Calculated properties

* Si, C_i–Au_Si, charge -2, spin 1/2, about Cs symmetry, nucleus: Si with 4 Si at 2.33 to 2.37 Å, 3.29 Å from the atom with the most spin, mean of 2 alike: DD-PBE0 on HSE06 geometries (remark: another electronic state than HSE06's) local spin population from Voronoi analysis 0.026 electrons